Calculated properties

PBEsol+DMFT gives Pb substituting for Al in MnIr3Al2 (space group P4/mmm) (1 in 8) a max. long-lived d moment (PM state) of 3.919 μ_B and a max. d-shell μ_inst of 4.025 μ_B.

TM predicts that the (110) surface of ScCr2Te4 (space group C2/m) (11.3 Å film) (remark: doubtful: it includes the strain energy of another functional's geometry) has an E_surf of 0.72 J m-2.

TM gives Ba substituting for La in La3Fe5O12 (space group Ia-3d) (1 in 12) (remark: doubtful) a calculated maximum gap around the Fermi energy of 0.541 eV and a calculated HOMO-LUMO gap of 0.000 eV.

HSE12 gives W3Ru3Pt2 (space group Pmmm) a density of states within about 0.4 eV of the Fermi energy of 0.386 states/eV per atom.

r2SCAN gives trigonal IrRu2O6 (space group P-3m1) a cell parameter a of 3.445 Å, a lattice parameter c of 8.263 Å, a ρ of 9.587 g cm⁻³, a mean nearest-neighbour distance of 2.070 Å and a shortest interatomic distance d_min of 2.058 Å.

HSE06 gives a neutral Zn antisite on the Br site in rhombohedral Zn2RbBO3Br2 (space group R32) (36-atom supercell, elemental reference states) a defect formation enthalpy ΔH_f of 4.54 eV.

r2SCAN+SOC predicts that an In-on-Sn substitution in cubic SnRu2Zr (space group Fm-3m) (1/8 substitution) has an energy of substitution of 0.43 eV.

HSE06+D3(BJ) gives a sheet of TaSn2S2Se4 (space group C2/m) (2 layers) a density of states within about 0.2 eV of the Fermi energy of 0.105 states/eV per atom.

HSE06 gives the (001) surface of Hf2TiN2 (space group C2/m) (16.9 Å film) a calculated energy band gap of 0.00 eV.

PBEsol gives monoclinic Sn2Pd5Ag3Au2 (space group Cm) an Ag–neighbour distance averaged over the 12 closest atoms of 2.863 Å and a Pd–neighbour distance averaged over the 12 closest atoms of 2.856 Å.

BLYP predicts that a neutral La antisite on the In site (site 1 of 2) in orthorhombic In2Ni4LaCa (space group Pmm2) (calculated in a cell of 32 atoms) has a density of states within about 0.4 eV of the Fermi energy of 0.729 states/eV per atom.

SG4 predicts that a Ge-on-Ga substitution in cubic Bi4GaIn3 (space group P-43m) (1/4 substitution) (remark: doubtful: it includes the strain energy of another functional's geometry) has an energy of substitution of 0.29 eV.